ωB97M-V/C-PCM//B3LYP-D4 gives the aqueous oxidation of the Si-P bond of SiH2(OH)-PH2 (a cluster model of phosphorus-doped silicon) by H2O2 (multistep oxidation in 1 M etchant with 3 extra explicit solvent waters) (remark: this method missed its lab check; leaves out a competing branch in which the oxidant splits) an overall free-energy barrier ΔG‡ (25 °C, largest climb from the reactants or any earlier minimum) of 102.6 kJ mol⁻¹ and a common logarithm of the transition-state theory (TST) rate per bond per second in 1 molar etchant at 25 °C of -5.2.
ωB97M-V/SMD//B3LYP-D4 predicts that the aqueous cleavage of the Si-O bond of Si(OSiH3)2(SiH3)-OSiH3 (a cluster model of silicon's native oxide) by OH⁻ (3 added explicit waters, c(etchant) = 1 mol/L, along the associative path) (remark: this method missed its lab check) has an overall free-energy barrier ΔG‡ (25 °C, largest climb from the reactants or any earlier minimum) of 41.4 kJ mol⁻¹, a common logarithm of the transition-state theory (TST) rate per bond per second in 1 molar etchant at 25 °C of 5.5 and a log10 of the bimolecular Eyring rate constant per bond (L mol⁻¹ s⁻¹, 25 °C, dilute limit) of 5.5.
LC-ωPBE-D3(BJ)/SMD//B3LYP-D4 predicts that the aqueous cleavage of the Ge-O bond of Ge(GeH3)3-OH (a cluster model of germanium) by H2O2 (keeping its O-O bond) (1 M etchant, 3 more waters treated explicitly, direct channel with no intermediate adduct, distinct from the lowest-lying path found) (remark: this method missed its lab check) has an overall free-energy barrier ΔG‡ (25 °C, largest climb from the reactants or any earlier minimum) of 114.9 kJ mol⁻¹.
ωB97M-V/SMD//B3LYP-D4 predicts that the aqueous cleavage of the Si-C bond of Si(OH)3-CH2NH2 (a cluster model of a low-k film, as made or after a plasma) by HF2⁻ (3 added explicit waters, c(etchant) = 1 mol/L, along the associative path) (remark: this method missed its lab check; B3LYP-D4 and ωB97M-V disagree, so the saddle may be misplaced) has an overall free-energy barrier ΔG‡ (25 °C, largest climb from the reactants or any earlier minimum) of 104.7 kJ mol⁻¹, a common logarithm of the transition-state theory (TST) rate per bond per second in 1 molar etchant at 25 °C of -5.5 and a log10 of the bimolecular Eyring rate constant per bond (L mol⁻¹ s⁻¹, 25 °C, dilute limit) of -2.3.
PBE0-D3(BJ)/SMD//B3LYP-D4 gives the aqueous-phase Ge-O bond-breaking reaction between the HF2⁻ anion and GeH3-OH (3 added explicit waters, c(etchant) = 1 mol/L, along the associative path) (remark: this method missed its lab check; rough, as its top isn't a saddle) an overall free-energy barrier ΔG‡ (25 °C, largest climb from the reactants or any earlier minimum) of 57.0 kJ mol⁻¹ and a common logarithm of the transition-state theory (TST) rate per bond per second in 1 molar etchant at 25 °C of 2.8.
r2SCAN-D4/SMD//B3LYP-D4 gives the reaction in which HO2⁻ in water oxidizes the silicon–silicon bond of the Si model cluster Si(SiH3)2(OH)-SiH3 (1 further explicit water, etchant at 1 mol/L, an alternative to the lowest path found, multistep oxidation) (remark: this method missed its lab check; the vibrations don't confirm a saddle; with so few waters the separated reactants lie too high, so the etchant seems too reactive) an overall free-energy barrier ΔG‡ (25 °C, largest climb from the reactants or any earlier minimum) of 39.1 kJ mol⁻¹.
LC-ωPBE-D3(BJ)/SMD//B3LYP-D4 predicts that the aqueous-phase attack of the NH2O⁻ ion that cleaves the Si–N bond of Si(OH)3-NH2 (a cluster representing silicon nitride) (3 added explicit waters, c(etchant) = 1 mol/L, along the associative path) (remark: this method missed its lab check; ωB97M-V's Si-N barriers are far below those from measured etch rates) has an overall free-energy barrier ΔG‡ (25 °C, largest climb from the reactants or any earlier minimum) of 42.8 kJ mol⁻¹ and a common logarithm of the transition-state theory (TST) rate per bond per second in 1 molar etchant at 25 °C of 5.3.
LC-ωPBE-D3(BJ)/SMD//B3LYP-D4 gives the aqueous cleavage of the Ge-O bond of GeF3-OSiH3 (a cluster model of SiGe's oxide) by H2O2 (keeping its O-O bond) (3 further explicit waters, etchant at 1 mol/L, associative path) (remark: this method missed its lab check) an activation free energy at 25 °C (largest rise from the reactants or any earlier minimum, on or off the pathway) of 51.3 kJ mol⁻¹ and a common logarithm of the transition-state theory (TST) rate per bond per second in 1 molar etchant at 25 °C of 3.8.
LC-ωPBE-D3(BJ)/SMD//B3LYP-D4 predicts that the aqueous cleavage of the Si-O bond of Si(OPO(OH)2)(OSiH3)2-OSiH3 (a cluster model of SiO2) by water (helped by H3PO4) (3 further explicit waters, etchant at 1 mol/L, associative path) (remark: this method missed its lab check) has an overall free-energy barrier ΔG‡ (25 °C, largest climb from the reactants or any earlier minimum) of 46.6 kJ mol⁻¹ and a common logarithm of the transition-state theory (TST) rate per bond per second in 1 molar etchant at 25 °C of 4.6.
ωB97M-V/C-PCM//B3LYP-D4 gives HF-mediated Si–O bond cleavage of SiH3-OH in water (3 added explicit waters, c(etchant) = 1 mol/L, along the associative path) (remark: this method missed its lab check) an overall free-energy barrier ΔG‡ (25 °C, largest climb from the reactants or any earlier minimum) of 60.6 kJ mol⁻¹ and a common logarithm of the transition-state theory (TST) rate per bond per second in 1 molar etchant at 25 °C of 2.2.
ωB97M-V/C-PCM//B3LYP-D4 gives the aqueous cleavage of the Si-Si bond of Si(GeH3)2(OH)-SiH3 (a cluster model of SiGe) by HF (3 further explicit waters, etchant at 1 mol/L, an alternative to the lowest path found, associative path) (remark: this method missed its lab check) an overall free-energy barrier ΔG‡ (25 °C, largest climb from the reactants or any earlier minimum) of 108.1 kJ mol⁻¹.
PBE0-D3(BJ)/SMD//B3LYP-D4 predicts that the cleavage of the Si–O bond in the Sn silicate model cluster Si(OH)3-OSn(OH)3 by aqueous HF2⁻ (3 additional explicit water molecules, 1 M etchant, associative pathway, not the lowest path found) (remark: this method missed its lab check; the metal has fewer neighbors than in many solids, so may react far more easily than its film; the metal may hold too few waters; forms with a further bridge, which can be much lower, were left out) has an overall free-energy barrier ΔG‡ (25 °C, largest climb from the reactants or any earlier minimum) of 51.2 kJ mol⁻¹.